| Compound | Space group | System | Functional | Remark | Result |
|---|---|---|---|---|---|
| Zr at the coincidence interface of Rh(111) with N-terminated TiN(111) | - | substituting on the most compressed Rh site, one solute atom per 1.00 nm², matched at 16:13 surface cells, rotated by 13.9°, TiN strained by -0.4% and -0.4% | r2SCAN meta-GGA | not checked against measurements; an idealized interface, with no sites tried inside the TiN | segregation energy relative to a substitutional site in bulk Rh (negative = favorable segregation) -1.16 eV |
| Mg_5 cluster on α-Al$_2$O$_3$(0001) hydroxylated with 15.3 bridging OH per nm² | - | lowest-lying isomer found, unreacted with the support | rev-vdW-DF2 | the same calculation in r2SCAN+rVV10 missed its lab check | E$_b$ = [n E$_{adatom}$/slab − E$_{cluster}$/slab − (n − 1) E$_{slab}$]/n 0.26 eV; E$_{form}$ per atom (vs. bulk metal) 0.70 eV; cohesive energy per atom of the adsorbed cluster, including its bonding to the surface, vs. free atoms (positive = bound) 0.68 eV; fragmentation energy into adsorbed clusters of 3 and 2 atoms 0.91 eV |
| zinc blende gallium phosphide | F$\bar{4}$3m | Be at the Ga position, charge -1, atom: P with 1 Be at 2.21 Å and 3 Ga at 2.35 Å, 2.2 Å from the defect | HSE06 ΔSCF on r²SCAN geometries | such values missed their lab check, which had only other elements; one k-point can split like atoms by about 0.3 eV | binding-energy shift of the P 2p photoemission peak from its position in the defect-free material -0.56 eV |
| 2H-aluminum nitride | - | Si at the Al position next to Ca at the Al position, charge +1, spin 1/2, about C1 symmetry, nucleus: Si with 4 N at 1.72 to 1.79 Å, part of the defect, 5.26 Å from the atom with the most spin | PBEsol on HSE06 geometries | the isotropic part lacks core polarization | ²⁹Si isotropic hyperfine coupling constant 0.09 MHz; axial spin-dipolar term b of the ²⁹Si A-tensor (A∥ = a$_{iso}$ + 2b) -0.11 MHz |
| polar orthorhombic (Pca21) Hf0.5Zr0.5O2 with Gd on 6.25% of the cation sites, Ti on 3.12% of the cation sites and compensating vacancies on 1.56% of the O sites | - | stress-free, one quasi-random Zr15Hf14Gd2TiO63 cell, single domain, axis 1 the long one and 3 along the polarization as counted from fluorite | DFT (PBEsol) | not checked against measurements | piezoelectric stress constant e31 -1.39 C/m²; piezoelectric stress constant e32 -1.40 C/m²; piezoelectric stress constant e15 -0.16 C/m²; piezoelectric stress constant e24 0.78 C/m² |
| biaxially strained H-covered Si(001)-(2×1), ε = −1.5% | - | reaction H* + H* → H2(g) (recombinative desorption; both atoms leave one Si atom) with both atoms from the first of two neighbouring top atoms that aren't dimerised (SiH-H and SiH-H), surface supercell of 2.29 nm² | rev-vdW-DF2//r²SCAN+rVV10 | r2SCAN+rVV10 missed its lab check on barriers; a higher saddle may lie on the way | reverse barrier height with respect to the products in their adsorbed state 0.04 eV |
| amorphous In$_2$O$_3$ (a-In$_2$O$_3$) | - | H atom (of a hydroxyl; nearest O at 0.977 and 2.32 Å; its O has In at 2.32 Å (which has 6 O), In at 2.32 Å (5 O), In at 2.38 Å (5 O)) at an O vacancy holding two H (charge +2; as one H on metal and a hydroxyl; the missing O was bonded to 4 In; nearest metals In at 2.1 Å, In at 2.1 Å, In at 2.4 Å, In at 2.6 Å and In at 3.5 Å) | HSE06 on r²SCAN geometries | such values missed their lab check, which had only other elements; a learned potential made the glass | C_Q(²H) 0.270 MHz; quadrupolar asymmetry parameter η$_Q$ 0.05 |
| NaCl-type MgO supercell (16 f.u.) with 2 B substituting for Mg and 2 N substituting for O | - | lowest arrangement found, stress-free, space group Cc, pseudocubic axes a ≤ b ≤ c | DFT-LDA | the same calculation in PBEsol on the r2SCAN+rVV10 structure missed its lab check; the rock-salt cell is probably only metastable | optical dielectric constant along the a axis 3.20; electronic dielectric constant ε$_∞$ along b 3.30; electronic (ion-clamped) permittivity along c 3.25 |
| cyclo[CCHCHCHCH] adsorbed on Al/Cu-terminated θ-CuAl$_2$(101) | - | - | r²SCAN+rVV10//rev-vdW-DF2 | the same calculation in rev-vdW-DF2 missed its lab check | energy of formation from CH$_4$(g) and H$_2$(g) 6.46 eV |
| GaAlSb2 | P-4m2 | Pd on Ga's site, an ordered alloy | r²SCAN+rVV10 | this charge state isn't settled | nearest-neighbor Pd-Sb distance (charge state -1) 2.58 Å; palladium displacement from the lattice site in the -1 charge state 0.01 Å |
| wurtzite gallium nitride | - | vacant Ga site next to Mn at the Ga position, charge 0, spin 5/2, about Cs symmetry, nucleus: Ga with 4 N at 1.92 to 1.95 Å, 5.54 Å from the atom with the most spin, mean of 2 alike | HSE06 hybrid DFT | may be spin-contaminated; the isotropic part lacks core polarization | ⁶⁹Ga principal hyperfine coupling constant (smallest in magnitude) -20.1 MHz; middle principal value of A(⁶⁹Ga) by magnitude -20.3 MHz; largest-magnitude principal value of the ⁶⁹Ga hyperfine tensor -20.7 MHz |
| tetragonal diplatinum silicide | I4/mmm | freestanding 1.65 nm (101) film, 15-atomic-layer slab, both surfaces Pt-terminated, unrelaxed spacing of 0.82 Å to the subsurface Si layer, T = 300 K, transport along [1$\bar{1}$$\bar{1}$] | PBEsol + non-self-consistent spin-orbit coupling on rescaled r²SCAN geometries | not checked against measurements | conductance per unit width in the ballistic limit (Fermi energy shifted by -0.2 eV) 9.80 G₀/nm; conductance per unit width in the ballistic limit (Fermi energy shifted by -0.1 eV) 10.5 G₀/nm; conductance per unit width in the ballistic limit (Fermi energy shifted by +0.1 eV) 10.4 G₀/nm; conductance per unit width in the ballistic limit (Fermi energy shifted by +0.2 eV) 10.1 G₀/nm |
| α-quartz SiO2(0001) with 9.7 F per nm² | - | etch step (*O)2SiF2 + Cl2(g) → (*O)SiClF2 + *OCl (Cl2 breaking the Si-O back bond), 1.44 nm² cell | ωB97M-V//r²SCAN+rVV10 | r2SCAN+rVV10 missed its lab check on barriers; a lower path may exist | reaction barrier with respect to the adsorbed reactant 3.28 eV; E$_{TS}$ − E$_{separated}$ reactants 3.08 eV; barrier height for the reverse reaction 1.22 eV; E$_a$,overall (largest rise from any state to a later one) 3.28 eV |
| cubic rhodium | Fm$\bar{3}$m | Si impurity on the (111) surface, unreconstructed stepped (332) surface, 12.3 Å wide terraces, close-packed B steps with triangular microfacets, one first-layer Rh at the step bottom replaced by Si every 8.0 Å along the step | DFT (PBEsol) | - | vertical position with respect to the bulk-terminated step edge (positive upward) -2.14 Å; lateral position relative to the bulk-terminated step edge (lower-terrace side positive) 0.86 Å; nearest Si–Rh separation 2.50 Å |
| amorphous InGaZnO4 (cooled at 3 K/ps) | - | O atom (neighbours Ga at 1.85 Å (which has 4 O), Ga at 2.04 Å (5 O), Ga at 2.19 Å (5 O), In at 2.19 Å (7 O)), defect-free, quenched sample 7, 1 eV broadening, energy scale calibrated to ZnO's measured peak | LAK with a full core hole on r²SCAN geometries | such values missed their lab check; a learned potential made the glass | E$_{onset}$ (O K-edge, σ = 0.25 Mb) 532.35 eV; O K-edge XAS intensity-weighted average energy (IWAE, 528–548 eV) 538.97 eV; 1st peak energy in O K-XANES (of 3 peaks) 534.5 eV; O K-edge photoabsorption peak location (no. 2 of 3) 541.1 eV; O K-edge XAS peak energy E$_{peak}$ (3rd of 3) 545.0 eV |
| a free-standing (01-11) film of 6 cation layers cut from hexagonal (P-3m1) La2O3 | - | indexed on a 3.9 × 3.9 × 6.1 Å cell, 2×1 cell, with 3 NH3 taken up on each face per 55 Å² cell | r²SCAN+rVV10 | not checked against measurements; some molecules are loosely bound and turn easily; sensitive to the arrangement of H; the k-mesh can miss a band edge | χ (bulk CBM, two-surface average) 0.20 eV |